Computed values

1. olivine-type beryllium aluminate: r²SCANh ΔEf -3.26 eV/atom; vs experimental value: formation enthalpy -2300.8 kJ/mol (chrysoberyl, 298.15 K)